Simulation summary

WSe2 in P63/mmc (2H polytype, in tension along [0001], other stresses relaxed) was studied in r2SCAN+rVV10, where its gap between the layers (at 9.4% tensile strain) equals 3.859 Å.